DFT results

crystal	symmetry	system	theory	remark	result
(110)-oriented NbMoPd4 surface	Pmmm, no. 47	6.8 Å film	DFT (PBEsol)	-	DOS within ~0.2 eV of EF 0.830 states/eV per atom
Y2InGaAl3N7	Cm, no. 8	-	DFT (r2SCAN)	-	volume 13.2 Å3/atom
MgHfZn2	Fm-3m, no. 225	-	DFT (PBEsol)	-	incompressibility 93 GPa
La4Pt3Au	Pmm2, no. 25	-	HSEsol	-	DOS within ~0.4 eV of EF 0.652 states/eV per atom
Li2MnTeO6	R3	-	PBEsol+DMFT	-	highest long-lived on-site d-electron moment in the paramagnetic (PM) phase 2.955 μB; largest instantaneous d-electron local moment 3.156 μB
Mg3AgIn	Pm-3m, no. 221	-	DFT (r2SCAN)	-	DOS within ~0.4 eV of EF 0.312 states/eV per atom
BaPt2AsSb	P21/m, no. 11	-	hybrid DFT (HSE06)	doubtful: it includes the strain energy of another functional's geometry	enthalpy of formation -0.96 eV atom⁻¹
Nb3Mo9Al4	P-4m2, no. 115	neutral molybdenum monovacancy (V_Mo) (site 3 of 3), 32-atom cell, from the pure elements	DFT (PBEsol)	-	formation enthalpy 3.05 eV
Cu2CrS4	P-42m, no. 111	ultrathin sheet, 1 layer	HISS	-	CBM depth below vacuum 4.71 eV
Na2MnSiSe4	P-4, no. 81	-	SCAN	-	calculated widest DOS gap near the Fermi level EF 2.172 eV; calculated E_LUMO − E_HOMO 2.172 eV
La3Au2Si4	C2/m, no. 12	-	DFT (PBEsol)	-	Debye temperature from elastic constants 322.6 K
(110)-oriented TiW3 surface	Fm-3m, no. 225	8.9 Å film	PET-OMAD-S (machine-learned potential)	-	γ_surf 3.05 J/m2